First-principles data

## a-InGaZnO4 cooled at a rate of 270 × 10¹² K/s, O atom (bonded to 2 In and 1 Zn; to 2 In and 2 Zn without the defect; 3.62 Å from the defect) at interstitial H (charge +1; as a hydroxyl; nearest metals Zn at 2.4 Å, Zn at 2.6 Å, In at 2.7 Å, Ga at 3.0 Å and In at 3.0 Å)
r2SCAN results
remark: such values missed their lab check; a learned potential made the glass; includes a lasting rearrangement of the glass
NQCC C_Q for ¹⁷O: 5.01 MHz
quadrupolar asymmetry parameter ηQ: 0.37